Cu–0.165% Zr with a grain size of 75 nm and Σ5(310) grain boundaries | VASP (PBEsol) with Borisov's relation | intragranular solute concentration 0.015 at% | segregation energy E_seg -1.75 eV
Cu–0.07% Zr with a grain size of 200 nm and Σ5(310) grain boundaries | PBE segregation energy in McLean's isotherm | intragranular solute concentration 0.013 at%
Cu–0.11% Zr with a grain size of 200 nm and Σ5(310) grain boundaries | PBE segregation energy in McLean's isotherm | intragranular solute concentration 0.053 at%
Al–0.24% Mg with a grain size of 60 nm and Σ5(310) grain boundaries | PBE segregation energy in McLean's isotherm | intragranular solute concentration 0.073 at%